Formula  Symmetry  System  Functional  Remark  Result
ZnNbF6  Fm-3m  -0.5% biaxial strain in the (001) plane  r²SCAN  doubtful: the average over energy may be far from the value at the Fermi level itself, and can even change the other way  density of states within about 0.2 eV of the Fermi level 1.855 states/eV per atom
Al2 Co1 Ir1  P4/mmm  -  WC  -  density of states within about 0.2 eV of the Fermi level 0.337 states/eV per atom; mean Fermi velocity 3.699 10⁵ m/s; spin polarisation near the Fermi level 10.42 %; largest spin moment on one atom 0.204 μB
N4 Sc2 Ti3  P-3m1  ε_biax = +2% in the (0001) plane  GGA-PBEsol  -  density of states within about 0.2 eV of the Fermi level 0.474 states/eV per atom; energy relative to the unstrained cell 12.52 meV/atom; mean in-plane stress, positive in tension 9.197 GPa
F5 In2 Pd1  P4/mmm  -  vdW-DF-cx  -  density of states within about 0.2 eV of the Fermi level 0.068 states/eV per atom
Pt1 Rh1 W6  P4/mmm  pressurized to 4.5 GPa  LDA (VWN)  -  density of states within about 0.2 eV of the Fermi level 0.890 states/eV per atom
TaRu  P4/mmm  -0.5% biaxial strain in the (100) plane  TM  -  density of states within about 0.2 eV of the Fermi level 0.979 states/eV per atom; mean Fermi velocity 4.837 10⁵ m/s; energy relative to the unstrained cell 1.050 meV/atom; mean in-plane stress, positive in tension -1.987 GPa
Ga1 In2 La3  P-3m1  ε_biax = +0.8% in the (11-20) plane  HSE  -  density of states within about 0.2 eV of the Fermi level 0.342 states/eV per atom; energy relative to the unstrained cell 1.271 meV/atom; mean in-plane stress, positive in tension 0.871 GPa
Co2 Fe5 Ni1  I4/mmm  ε_biax = +1% in the (001) plane  BEEF-vdW  -  density of states within about 0.2 eV of the Fermi level 0.846 states/eV per atom; spin polarisation near the Fermi level -64.79 %; largest spin moment on one atom 2.727 μB
Co5 Hf4 Y1  P4/mmm  -  MVS  -  density of states within about 0.2 eV of the Fermi level 0.883 states/eV per atom
Al3 Pt2  P-3m1  +1.2% strain applied along the [0001] axis  WC  -  density of states within about 0.2 eV of the Fermi level 0.171 states/eV per atom
Mo3 Ta2 V2  C2/m  -  r²SCAN  -  density of states within about 0.2 eV of the Fermi level 0.727 states/eV per atom
Fe5Co2Pt  R3m  on the lattice of Fe5Co2Ni  HSE  -  density of states within about 0.2 eV of the Fermi level 0.306 states/eV per atom; spin polarisation near the Fermi level -25.55 %; largest spin moment on one atom 3.304 μB
Au1 P2 Pb4  C2/m  -  r2SCAN+SOC  -  density of states within about 0.2 eV of the Fermi level 0.319 states/eV per atom
IrRh2Co2Pt3  Fmmm  -  GGA-PBEsol  -  density of states within about 0.2 eV of the Fermi level 1.211 states/eV per atom; spin polarisation near the Fermi level -25.23 %; largest spin moment on one atom 1.789 μB
PtPdGe2  Pmn21  +0.75% biaxial strain in the (001) plane  GGA-PBEsol  -  density of states within about 0.2 eV of the Fermi level 0.255 states/eV per atom; energy relative to the unstrained cell 1.194 meV/atom; mean in-plane stress, positive in tension 1.578 GPa
Cu3 S4 Sb1  P-43m  at the lattice parameters of Cu3AsS4  TM  -  density of states within about 0.2 eV of the Fermi level 0.182 states/eV per atom
Au1 Cu1 In1 Zr1  F-43m  -  GGA-PBEsol  -  density of states within about 0.2 eV of the Fermi level 0.369 states/eV per atom
SnMoS2Se2  Pm  at 4 GPa  BEEF-vdW  -  density of states within about 0.2 eV of the Fermi level 0.389 states/eV per atom
Co1 Fe4 Ir1 Si2  P-4m2  -  DFT-LDA  -  density of states within about 0.2 eV of the Fermi level 0.531 states/eV per atom; spin polarisation near the Fermi level -18.00 %; largest spin moment on one atom 2.565 μB; orbital moment of the most magnetic element 0.042 μB
C2 N2 Nb1 Ti3  R3m  -4.5% axial strain along [11-20] at fixed cross-section  HSE  -  density of states within about 0.2 eV of the Fermi level 0.273 states/eV per atom; energy relative to the unstrained cell 39.76 meV/atom; uniaxial stress, positive in tension -29.80 GPa
Ni4 Ru5  I4/mmm  -  GGA-PBEsol  -  density of states within about 0.2 eV of the Fermi level 1.139 states/eV per atom
C1 N3 Ti2 Zr2  R-3m  at the lattice parameters of Hf2Zr2CN3  GGA-PBEsol  -  density of states within about 0.2 eV of the Fermi level 0.377 states/eV per atom
Ag2Cu4Pt  Imm2  -  GGA-PBEsol  -  density of states within about 0.2 eV of the Fermi level 0.331 states/eV per atom
Al3 Nb1 Pt3 Ti1  Pmm2  -  BLYP  -  density of states within about 0.2 eV of the Fermi level 0.646 states/eV per atom